Calculated properties

At the DFT (r2SCAN) level, an O atom (bonded to 1 In and 3 Zn at 1.94 to 2.16 Å) in amorphous InGaZnO4 (cooled at 270 K/ps) (defect-free, quenched sample 8) (remark: such values missed their lab check; a learned potential made the glass) shows a ¹⁷O quadrupole coupling constant (C_Q) of 3.32 MHz and a quadrupole asymmetry parameter η of 0.45.
According to HSE06 on r2SCAN geometries, an O atom (bonded to 2 In and 1 Zn; 3.35 Å from the defect) at an O vacancy (charge 0; the missing O was bonded to 1 In, 1 Ga and 1 Zn; nearest metals Ga at 1.5 Å, In at 1.9 Å, Zn at 2.5 Å, Ga at 3.4 Å and Zn at 3.5 Å) in amorphous InGaZnO_x (In/Ga/Zn molar ratio 2/1/1) (remark: such values missed their lab check; a learned potential made the glass) has a ¹⁷O quadrupole coupling constant (C_Q) of 5.28 MHz.